DFT results

1. amorphous InGaZnO4 generated with a cooling rate of 3 K/ps, O atom (bonded to 2 In and 1 Zn at 1.95 to 2.09 Å), quenched sample no. 2, free of defects: LAK on r²SCAN geometries (remark: such values missed their lab check; a learned potential made the glass) quadrupole coupling C_Q of ¹⁷O 4.58 MHz